Simulation summary

compound & space group & case & functional & remark & result \\
\hline
Ta$_{4}$ZnC$_{2}$P & P$\bar{6}$m2 & - & GGA-PBEsol & - & DOS within ~0.4 eV of E$_{F}$ 0.312 states/eV per atom \\
Mo$_3$RbS$_3$ & P6$_3$/m & molybdenum-site manganese (Mn$_{\mathrm{Mo}}$), with 8.33% manganese & GGA-PBEsol & doubtful & cell spin magnetic moment 0.353 μB; largest local spin magnetic moment μ$_{spin}$ 0.810 μB \\
BeCdSe2 & Pmn21 & (100) surface, 7.8 Å film & HSE & - & EA 3.38 eV \\
RbLiZnO$_{2}$ (100) & I$\bar{4}$m2 & 5.2 Å thick & r²SCAN & - & EA 2.24 eV \\
Pb$_{6}$Se$_{5}$Te & Pmmm & neutral antisite Te on the Se sublattice (site 3 of 3), 24-atom simulation cell, with respect to the elemental phases & HSE & doubtful: it includes the strain energy of another functional's geometry & ΔE$_{f}$ 0.29 eV \\
PdAg$_{2}$F$_{6}$ & P$\bar{3}$1m & neutral antisite Pd on the Ag sublattice, cell size N$_{atoms}$ = 27 & PBEsol+DMFT & - & maximum long-time d-shell magnetic moment in the paramagnetic phase 1.845 μB; highest instantaneous on-site magnetic moment of the d electrons 1.890 μB \\
HfWTi$_{2}$O$_{8}$ (010) & Cmmm & 10.0 Å thick & r2SCAN+D3(BJ)-ATM & - & work function φ 4.11 eV \\
Ca$_{2}$Pt$_{3}$NiSi$_{4}$ & P$\bar{4}$m2 & neutral Pt vacancy (4-fold site), 30-atom simulation cell, with respect to the elemental phases & AM05 & doubtful: it includes the strain energy of another functional's geometry & ΔE$_{f}$ 2.69 eV \\